Calculated properties

| Formula | System | Theory | Remark | Result |
|---|---|---|---|---|
| H-Si(111) surface with each top Si atom singly terminated | etch step (*Si)3Si• + CH2F2(g) → (*Si)3SiF + CH2F(g) (the dangling bond taking F from CH2F2), computational cell spanning 1.15 nm² in the surface plane | r2SCAN+rVV10 | - | Si-F distance at the transition state (a bond that the reaction forms) 2.02 Å; F-C distance at the transition state (a bond that the reaction breaks) 1.70 Å; lower bound on the transition state's imaginary frequency 718 cm-1 |
| amorphous SiO2 with a surface concentration of 1.4 free –OH sites/nm² | etch step (*O)3Si(OH) + HF(g) + HF(g) → (*O)2SiF(OH) + *OH + HF(g) (HF breaking the Si-O back bond, with a second HF as the proton's relay), initial d(Si-O) = 1.62, 1.63, 1.65, 1.66 Å at the reacting Si, 1.66 Å bond broken, cell area 1.45 nm² | r2SCAN+rVV10 | one patch of a glass that a learned potential made; one site of one small amorphous model; the surface is metastable, as it has a lower form | Si-F distance at the transition state (a bond that the reaction forms) 2.07 Å; F-H distance at the transition state (a bond that the reaction forms) 1.18 Å; O-H distance at the transition state (a bond that the reaction forms) 1.15 Å; F-H distance at the transition state (a bond that the reaction breaks, shorter of two) 1.10 Å; F-H distance at the transition state (a bond that the reaction breaks, longer of two) 1.20 Å; Si-O distance at the transition state (a bond that the reaction breaks) 1.82 Å |